Computed values

Within r2SCAN, HfGeSi2O8 in I-4m2 (remark: doubtful: the cell and its end members may not have kept one structure) is found to have an E_mix (ref. HfSiO4 and GeSiO4, both I41/amd) of 69.61 meV atom⁻¹.